Simulation summary

tetragonal intermetallic LaAg4Zn8 (I4/mmm) was studied in r²SCAN, where its ħω_p equals 5.01 eV, its vF,rms equals 5.94 ×10⁵ m/s, its ρ0λ product equals 12.5 ×10⁻¹⁶ Ω m², its ħω_p,min equals 4.68 eV, its maximum Drude plasma frequency equals 5.62 eV and its best-axis ρλ equals 10.6 ×10⁻¹⁶ Ω m².

Within r²SCAN, the 121Sb Mössbauer spectrum of tetragonal Ir4Ca2Ge3Sb (P-4m2) is found to have a chemical isomer shift of antimony with respect to InSb of 2.31 mm/s, an e²qQ for Sb of 5.64 mm/s, an EFG tensor eigenvalue Vzz for Sb of -12.9 ×10²¹ V/m² and a Sb-site field-gradient asymmetry parameter of 0.00.

Within r²SCAN, orthorhombic europium lutetium tin sulfide (Eu4LuSn3S12) (Pmc2_1) is found to have a μ_0M_s of 0.35 T and a degree of spin polarisation at the Fermi energy of 42 %.

Within r²SCAN+U, cubic molybdenum trifluoride (MoF3) (Pm-3m) is found to have a density-of-states mass of conduction electrons of 4.3 m0, an effective density of states at the conduction band edge at room temperature of 2.3e+20 cm^-3, a ΔE to next CB (same spin) of 0.00 eV, a hole eff. mass of 6.6 m0, a DOS effective mass m*_DOS (holes) of 26 m0 and a Nv at room temperature of 3.2e+21 cm^-3.

monoclinic sodium thallium zinc chloride (NaTlZnCl4) (P2_1/m) was studied in r²SCAN+rVV10, where its average partial charge on sodium by Bader partitioning equals 0.89 e, its average partial charge on thallium by Bader partitioning equals 0.79 e, its average partial charge on zinc by Bader partitioning equals 1.14 e and its average partial charge on chlorine by Bader partitioning equals -0.71 e.

Within HSE, Li2TlLaO4 (I-42m) is found to have a theoretical Eg^dir of 3.43 eV, a theoretical E_gap with SO coupling of 3.18 eV and a theoretical minimum direct band gap with spin-orbit coupling of 3.39 eV.

LaGd2Mg3Ir2Pt (Amm2) was studied in r²SCAN, where its Bader volume averaged over La sites equals 22.1 Å3, its Bader volume averaged over Gd sites equals 18.6 Å3, its Bader volume averaged over Mg sites equals 7.1 Å3, its Bader volume averaged over Ir sites equals 35.8 Å3 and its Bader volume averaged over Pt sites equals 41.5 Å3.

Within r²SCAN+U, rhombohedral MoMn2CaRa4O12 (R3m) is found to have a theoretical energy band gap of 2.35 eV.

K2NbI8 (C2/m) was studied in r²SCAN+rVV10, where its μ_0M_s equals 0.004 T and its degree of spin polarisation at the Fermi energy equals 77 %.

Within r²SCAN, monoclinic intermetallic NiPt (Cm) is found to have a N_3d(EF) of Ni in states/(eV·Ni atom) of 0.82 and a N_5d(EF) of Pt in states/(eV·Pt atom) of 0.52.

Na2Ta2SeS3 (P3m1) was studied in r²SCAN, where its E(VB) − E(VB−1) equals 0.70 eV.

orthorhombic perovskite calcium ruthenium trioxide was studied in r²SCAN, where its μ_0M_s equals 0.41 T and its degree of spin polarisation at the Fermi energy equals -100 %.